DFT results

Within r2SCAN meta-GGA, ZrTiPd2Cu2In2 [P-4m2, tetragonal] is found to have an E_f of -0.5 eV atom⁻¹.